When SnNbCl6 (C2/m) is calculated with r²SCAN+rVV10, the formation energy from the elements is -1.4 eV per atom.

When Tl2Ni3PtS6 (P-3m1) is calculated with r2SCAN meta-GGA, the splitting of the top two valence bands is 0.24 eV.

When La3YNi8 (R3m) is calculated with r2SCAN meta-GGA, the CIELAB lightness L* is 80, the CIELAB a* is -2, the CIE b* is -1 and the CIELAB chroma is 2.

When BaLaCuTe3 (P21/m) is calculated with r²SCAN+rVV10, the n(Ba 5p) per atom summed over filled states is 6.0, the normalized first moment of the occupied Ba 5p projected density of states about the VBM is -13.55 eV, the n(La 5d) per atom summed over filled states is 1.9, the n(La 4f) per atom summed over filled states is 0.2, the normalized first moment of the occupied La 4f projected density of states about the VBM is -1.47 eV and the n(Cu 3d) per atom summed over filled states is 9.9.